DFT results

compound & case & theory & energy relative to the unstrained structure [meV atom⁻¹] & average in-plane stress σ2D (+ tensile, − compressive) [N/m] \\
\hline
GaIn3SSe3 & 2D sheet, -1.5% biaxial strain in its plane & PET-MAD-S 1.6 (machine-learned potential) & 3.819 & -1.272 \\